{"formula": "Mg2TlGa", "sg": "F-43m, no. 216", "xc": "DFT (PBEsol)", "density of states within about 0.2 eV of the Fermi energy [states/eV per atom]": 0.386}